Sn₂NbTiAs₂ (No. 99) | HSE | atomic volume: 20 A^3/atom
ScLaNa₂SeS₃ (No. 6), -1% (010) biaxial strain | r²SCAN | lattice parameter along the a axis: 6.951 Å | unit-cell parameter b: 4.059 Å | cell length c: 7.020 Å | density: 3.612 g/cm3 | mean nearest-neighbour (NN) spacing: 2.739 Å | distance from selenium to the closest atom in its first coordination shell: 2.780 Å
ordered CaMgSi₀.₅Ge₀.₅ (No. 26) | HSE | computed direct band gap: 0.351 eV
ZnCaOTe (No. 186) | SevenNet-0+D3(BJ) (machine-learned potential) | stiffness matrix element C44: 24.24 GPa | Poisson's ratio (Hill): 0.333 | longitudinal wave velocity of the polycrystalline aggregate: 4.207 km/s | polycrystalline transverse sound velocity: 2.106 km/s | ΘD (elastic): 254.3 K
BaZrP2 (R-3m) | GGA-PBEsol | D(E) averaged from about 0.2 eV below to about 0.2 eV above EF: 0.196 states/eV per atom | average band velocity magnitude at EF: 5.458 10⁵ m/s
In₈AgCuAu₂ (No. 139) | r2SCAN+SOC | D(E) averaged from about 0.4 eV below to about 0.4 eV above EF: 0.317 states/eV per atom | enthalpy of mixing ΔH_mix from the P4/mmm end members AuCuIn₄ and AuAgIn₄: 0.938 meV per atom
BiLaLi₂SeS₃ (No. 6) | rSCAN (remark: doubtful: it includes the strain energy of another functional's geometry) | enthalpy of mixing ΔH_mix from the P2/m end members Li₂LaBiSe₄ and Li₂LaBiS₄: 8.322 meV per atom
ordered Mg₀.₂Hg₀.₈Se₀.₈Te₀.₂ (No. 119), +1.2% (001) biaxial strain | PET-OMat-S (machine-learned potential) | min. optical phonon freq. at Γ (imag. as negative): 18.64 cm^-1
TaAlPbSrO₆ (No. 216) | SevenNet-l3i5 (machine-learned potential) | polycrystalline shear modulus in the Voigt-Reuss-Hill approximation: 91.32 GPa | E_Hill: 233.0 GPa | maximum phonon frequency at Γ (simulation cell): 810.4 cm^-1 | Poisson's ratio (Hill): 0.276 | longitudinal wave velocity of the polycrystalline aggregate: 6.036 km/s | polycrystalline transverse sound velocity: 3.359 km/s
ordered SnS₀.₂₅Se₀.₂₅Te₀.₅ (No. 166) | PET-MAD-S 1.6 (machine-learned potential) | polycrystalline shear modulus in the Voigt-Reuss-Hill approximation: 23.88 GPa | E_Hill: 60.57 GPa | stiffness matrix element C11: 74.29 GPa | stiffness matrix element C12: 25.69 GPa | stiffness matrix element C13: 32.30 GPa | stiffness matrix element C33: 63.44 GPa
AgGaY₂ (No. 225) | GGA-PBEsol | formation energy per atom: -0.5 eV/atom
HgNa₂O₂ (No. 139), -0.5% [100] uniaxial strain | GGA-PBEsol | computed direct band gap: 1.788 eV
Ta₂NbC₂ (No. 166), fixed NbV₂C₂ cell | GGA-PBEsol | D(E) averaged from about 0.2 eV below to about 0.2 eV above EF: 0.290 states/eV per atom | free-carrier plasma energy averaged over all directions: 5.454 eV | bare in-plane plasma frequency ωp,ab: 4.757 eV | Drude ħω_p (c-axis component): 6.633 eV | direction-averaged ρλ: 11.74 10⁻¹⁶ Ω m² | ρλ figure of merit for basal-plane transport: 14.12 10⁻¹⁶ Ω m²
AlTi (No. 187) | r²SCAN | atomic volume: 17 A^3/atom
Ag₂RhMg₃ (No. 123) | HSE | atomic volume: 17 A^3/atom
W₂BiAuO₈ (No. 2) | vdW-DF-C09 | computed band gap: 1.7 eV
Al₂Hf (No. 65) | HSE | D(E) averaged from about 0.2 eV below to about 0.2 eV above EF: 0.248 states/eV per atom | polycrystalline shear modulus in the Voigt-Reuss-Hill approximation: 86.08 GPa | E_Hill: 206.0 GPa | Poisson's ratio (Hill): 0.196 | longitudinal wave velocity of the polycrystalline aggregate: 5.582 km/s | polycrystalline transverse sound velocity: 3.431 km/s
ordered AuCd₀.₅Zn₁.₅Al₀.₅Ga₀.₅S₄ (No. 1) | HSE | computed direct band gap: 2.382 eV
Pd₂TaP₂ (No. 164) | HSEsol | min. optical phonon freq. at Γ (imag. as negative): 118.1 cm^-1
NbAg₂AsO₆ (No. 2) | GGA-PBEsol | polycrystalline transverse sound velocity: 1.940 km/s | ΘD (elastic): 267.4 K
VP2 (C2/m), +0.8% uniaxial strain along [001] | r²SCAN | min. optical phonon freq. at Γ (imag. as negative): 224.6 cm^-1
SrSiN2 (Cmce) | AM05 (remark: doubtful: it includes the strain energy of another functional's geometry) | formation energy per atom: -1.2 eV/atom
Pt₄RhFe (No. 38), fixed FeRhNi₄ cell | vdW-DF-C09 | D(E) averaged from about 0.2 eV below to about 0.2 eV above EF: 1.016 states/eV per atom | spin polarization ratio near the Fermi energy: 27.13 % | highest spin magnetic moment among all atomic sites: 2.467 Bohr magnetons
CsNaPH (P3m1) | GGA-PBEsol | bulk modulus B: 16 GPa